{"compound": "monoclinic Hf2 S10 V1 Zr2", "space_group": "C2/m", "system": "Ga-for-Zr substitution, 1-in-4 replacement", "method": "rVV10", "DOS near EF (about ±0.4 eV) [states/eV per atom]": 0.156, "spin polarization near the Fermi level [%]": 63.85, "cell spin magnetic moment [Bohr magnetons]": 1, "maximum spin magnetic moment on a single atom [Bohr magnetons]": 0.636}
{"compound": "orthorhombic BeSiN2(100) slab", "space_group": "Pna21", "system": "film thickness 12.4 Å", "method": "DFT-LDA", "EA [eV]": 3.58}
{"compound": "trigonal Al2 Ce1 Ge2(11-20) slab", "space_group": "P-3m1", "system": "film thickness 6.4 Å", "method": "GGA-PBEsol", "magnetization M [μB per atom]": 0.19}
{"compound": "MnP-type VS(010) slab", "system": "film thickness 7.9 Å", "method": "HSE", "work function φ [eV]": 4.23}
{"compound": "tetragonal Mg1 Rh1 Zr2", "space_group": "P4mm", "system": "neutral Rh-site vacancy, 32-atom supercell, elemental reference states", "method": "HSE", "remark": "doubtful: it includes the strain energy of another functional's geometry", "formation energy [eV]": 2.57}
{"compound": "SrCa3Au2O4Cl2", "space_group": "Pm", "method": "HSE", "ΔHf [eV/atom]": -2.18}
{"compound": "FeRhPdZn", "space_group": "F-43m", "system": "(110) surface, 8.4 Å film", "method": "GGA-PBEsol", "γ_surf [J/m²]": 1.88}
{"compound": "Ga2TeS", "system": "neutral Ga vacancy (next to 1 Ga, 2 S and 1 Te) in a sheet, 32-atom cell", "method": "HISS", "remark": "doubtful", "ionisation energy [eV]": 6.23}